DFT results

Compound & Space group & Functional & Remark & Electron effective mass [m0] \\
\hline
SrSb2HfO6 & R3 & HISS & doubtful & 0.75 \\